compound; case; method; remark; vertical IE [eV]; EA_vert [eV]; adiabatic electron affinity (AEA) [eV]; VDE (anion) [eV]
gaseous TiHCl2; name: dichlorohydridotitanium; B2GP-PLYP-D3(BJ)//ωB97X-D3(BJ); not checked against measurements; 9.03; 1.44; 1.74; 2.12